First-principles data

Calculations on orthorhombic Ru5NiIr5Co [#44] with r2SCAN yield a total magnetic moment per atom of 0.19 Bohr magnetons per atom. Calculations on a neutral native O interstitial (O_{i}) in tetragonal ScTiO [#129] (24-atom cell) with HSE06 yield a DOS within ~0.4 eV of EF of 0.429 states/eV per atom. Calculations on orthorhombic Ba2SiO4 [Pnma] with DD-r2SCANH yield a theoretical max. energy gap near EF of 7.793 eV and a theoretical energy gap between occupied and unoccupied states of 7.793 eV. With rVV10, we obtain for monoclinic Hf3PtS4Te4 [#10] a volume of 27.0 Å³/atom. With r2SCAN, we obtain for Sc4Hf4BiAs3 [I4mm] a density ρ of 8.785 g/cc, an average nearest-neighbor distance of 2.834 angstrom, a unit cell dimension a of 5.748 angstrom, a c of 15.19 angstrom, an average distance between Bi and its 9 nearest neighbours of 2.965 angstrom and an average distance between As and its 9 nearest neighbours of 2.898 angstrom. Calculations on the (100) surface of Au3SnSb2 [I4/mmm] (4.0 Å film) with r2SCAN yield a vacuum work function of 4.55 eV. With BEEF-vdW, we obtain for a neutral native Y interstitial (Y_{i}) in tetragonal YZnGa2 [#123] (32-atom cell, from the pure elements) (remark: doubtful: it includes the strain energy of another functional's geometry) a ΔEf of 0.58 eV. With r2SCAN+D3(BJ), we obtain for monoclinic TaOBr2I [#12] a formation energy per atom of -1.71 eV per atom. With r2SCAN, we obtain for monoclinic V2W5 (001) [#12] (6.9 Å film) an average nearest-neighbor distance of 2.559 angstrom, a distance between the top and bottom atomic planes of the slab of 5.567 angstrom and a minimum distance between any two atoms of 2.520 angstrom. Calculations on a neutral S vacancy (V_{S}) (next to 1 Cd, 2 Mg and 1 Zn) in monoclinic MgCdZnS3 [#8] (36-atom cell, from the pure elements) with PBEsol yield a ΔEf of 3.46 eV. Calculations on a neutral H interstitial in HfRh6Ge3P [P-6m2] (33-atom cell) with r2SCAN+D3(BJ)+SOC yield a DOS within ~0.4 eV of EF of 0.431 states/eV per atom. Calculations on NaIBr2 [P63/mmc] with PBEsol yield a theoretical lowest direct bandgap of 1.172 eV. With r2SCAN, we obtain for tetragonal ScZr2Zn3 [#123] a volume of 18.4 Å³/atom. With r2SCAN+rVV10, we obtain for tetragonal YAuO (100) [#129] (9.5 Å film) a γ_surf of 1.26 J/m^2. With HSE06, we obtain for Sb incorporated on the Sn sublattice (Sb_{Sn}) (site 3 of 3) in monoclinic PdSn4 [#12] (1 in 24) a substitutional energy of 0.10 eV. With PBEsol+DMFT, we obtain for monoclinic Ti4MoBi (110) [#12] (12.9 Å film) a max. long-lived d moment (PM state) of 0.407 μB, a maximum equal-time d-shell moment of 1.769 μB and a quasiparticle mass enhancement of 1.227. Calculations on hexagonal Ni2Si (10-10) [#189] (11.1 Å film) with r2SCAN yield a DOS within ~0.2 eV of EF of 0.521 states/eV per atom. With B3LYP, we obtain for O incorporated on the P sublattice (O_{P}) (site 2 of 3) in rhombohedral ordered AlP0.6As0.2Sb0.2 [#160] (1 in 12) (remark: doubtful) a total spin moment per cell of 0.500 μB and a largest local magnetic moment (spin contribution) of 0.098 μB. With PBEsol+U, we obtain for orthorhombic Na2FeBr4 [#65] a largest local magnetic moment (spin contribution) of 3.705 μB. Calculations on rhombohedral Bi2SbTe (10-10) [#166] (4.0 Å film) with HSE06 (remark: doubtful) yield a DOS within ~0.2 eV of EF of 0.490 states/eV per atom. Calculations on a neutral Be vacancy (V_{Be}) (site 2 of 3) in tetragonal Be12Au [#139] (52-atom cell) with HSE06 yield a DOS within ~0.4 eV of EF of 0.175 states/eV per atom. With rev-vdW-DF2, we obtain for an ultrathin sheet of monoclinic ordered Mg0.5Cd0.5I2 [#10] (1 layer) an E_vac − E_CBM of 4.24 eV. Calculations on the (010) surface of VCr [Cmmm] (4.1 Å film) with mBEEF yield a γ_surf of 2.95 J/m^2. Calculations on Co incorporated on the Ir sublattice (Co_{Ir}) in hexagonal Ti2IrAl3 [#194] (1 in 6) with HSE06 yield a DOS within ~0.4 eV of EF of 0.381 states/eV per atom, a spin polarization near EF of 18.65 %, a total spin moment per cell of 15.79 μB and a largest local magnetic moment (spin contribution) of 1.608 μB.